VF3 (R-3c), transition: either by HSE06 fit to orders, Monte Carlo → critical temperature of a spin model fitted to magnetic configurations computed with the HSE06 hybrid functional 18 K